pre-reactive complex in the gas-phase reaction of RhCl3 with CH3CH(CH3)OH forming Rh(CH3CH(CH3)O)Cl2 and HCl, singlet state by ωB97X-D3(BJ) -> Rh-Cl internuclear distance for the bond broken in going from reactants to products 2.20 angstrom, Mayer bond order of the Rh–Cl bond broken in the reaction 1.01, H-O internuclear distance for the bond broken in going from reactants to products 0.97 angstrom, Mayer bond order of the H–O bond broken in the reaction 0.92, d(Rh–O) for the bond formed by the reaction 2.12 angstrom, MBO(Rh–O) for the bond formed during the reaction 0.32